With DFT (r2SCAN), we obtain for ZnBeSi2N4 [I-4] a highest zone-centre line's slope with pressure of 4.52 cm⁻¹ per GPa, a highest zone-centre line's Grüneisen parameter of 1.13, a highest Raman-active line's slope with pressure of 4.52 cm⁻¹ per GPa, a least Grüneisen parameter of a zone-centre line above 50 cm⁻¹ of 0.44, a bulk modulus under hydrostatic pressure of 224 GPa and a highest vibration at Γ, without the longitudinal shift of 895 cm⁻¹.